ordered MoSe0.5Te1.5, sheet by DFT-PBEsol => calculated E_gap 1.14 eV